At the r²SCAN level, orthorhombic LuCuO₃ (Pbcm) ([010], [001] shear strain component = +1.5%) shows a computed Eg^dir of 1.234 eV.
According to r²SCAN, orthorhombic Ag₃Cu (Pmmn) has an E_form of 0.09 eV/atom.